Ni_{Ga} in GaN (charge -1, spin 1, about C1 symmetry, nucleus: Ni with 4 N at 2.01 to 2.03 Å, part of the defect and with the most spin) was studied in DD-PBE0 on HSE06 geometries (remark: transition-metal guests' couplings missed their lab check; the orbital term is left out, and may be large), where its axial ⁶¹Ni hyperfine coupling b (A∥ = a + 2b) equals 13.5 MHz.